Calculated properties

## Ta3N5 (Cmcm), Ru on Ta's site, on the 8f site with 6 N neighbours at a mean 2.09 Å, with the pure elements as reservoirs
r2SCAN with HSE06 band edges results
remark: not checked against measurements
formation energy ΔE_f with the Fermi level at the center of the bandgap: 6.03 eV
most stable charge state with the Fermi level at midgap: 0.00 e

## gaseous AlH(AsH3), name: (arsine)hydridoaluminium
ωB97X-D3(BJ) results
remark: the neutral has a lower form
Hirshfeld charge on Al: 0.05 e
Hirshfeld net atomic charge of the lone H substituent at the central Al: -0.21 e
Hirshfeld charge on the arsine ligand: 0.16 e